Simulation summary

With r²SCAN, we obtain for the (100) surface of potassium sodium phosphide KNa2P (Pmmn, No. 59) (4.9 Å thick film) an electron affinity of 2.11 eV. Calculations on the (11-20) surface of Ga-Al compound GaAl5 (P-6m2, No. 187) (4.3 Å thick film) with HISS+SOC yield a calculated VBM–CBM gap of 0.00 eV. Calculations on a neutral germanium antisite on the copper site (Ge_Cu) (4-fold site) in yttrium copper gallium germanide Y2Cu3GaGe4 (P-4m2, No. 115) (30-atom host supercell) with HSE12s yield a D(E) averaged from about 0.4 eV below to about 0.4 eV above E_F of 0.251 states/eV per atom. Calculations on a neutral vacancy on the nitrogen sublattice (V_N) (site 4 of 6) in tungsten molybdenum aluminum nitride W2MoAl3N6 (P3m1, No. 156) (48-atom host supercell) with HSE (remark: doubtful) yield a total magnetic moment per cell of 3.094 μB.